Simulation summary

According to HSE06 with spin-orbit coupling, demicheleite-(I) (bismuth sulfoiodide) has a HSE06 direct–fundamental gap difference including SOC of 0.08 eV and a decrease in the HSE06 bandgap on including SOC of 0.90 eV.
According to HSE06 with spin-orbit coupling, AuNa2Sb (Cmcm) has a HSE06 direct–fundamental gap difference including SOC of 0.06 eV and a decrease in the HSE06 bandgap on including SOC of 0.12 eV.
At the HSE06 with spin-orbit coupling level, defect chalcopyrite cadmium gallium telluride shows a HSE06 direct–fundamental gap difference including SOC of 0.06 eV and a decrease in the HSE06 bandgap on including SOC of 0.31 eV.